1. lautite (CuAsS) (#62), (010)-oriented surface, 5.6 Å thin film: GGA-PBEsol electron affinity 4.1 eV
2. RhCo(10-11) slab (#166), 6.7 Å thin film: GGA-PBE average DOS within approximately ±0.2 eV of the Fermi level 1.498 states/eV per atom, spin polarisation near the Fermi level -18.91 %, highest spin moment of any atom 1.800 μB
3. L11 PtCu(10-10) slab (#166), 6.3 Å thin film: LDA work function Φ 5.3 eV
4. GeSiO₄ (#65), neutral O-site vacancy (V_O) (next to 2 Ge and 1 Si), 24-atom supercell: PBE+D3(BJ) theoretical largest energy gap near the Fermi level 2.260 eV, theoretical HOMO-LUMO energy gap ΔE_HL 2.260 eV
5. H₂MnO₂ (#12), Co-on-Mn substitution (Co_Mn), 1/6 substitution: LAK (remark: doubtful) theoretical largest energy gap near the Fermi level 1.254 eV
6. wurtzite ZnTe(11-20) slab (#186), 6.4 Å thin film: LDA (remark: doubtful: it includes the strain energy of another functional's geometry) surface energy per unit area 0.5 J m-2 [experimental value: ZnTe (F-43m): surface energy = 0.56 J/m² ((110) face, fracture energy, fracture experiments)]
7. wurtzite AlP(10-10) slab (#186), 13.4 Å thin film: GGA-PBEsol electron affinity 4.0 eV
8. Be₄Se₃S (#215): GGA-PBE heat of formation -0.9 eV/atom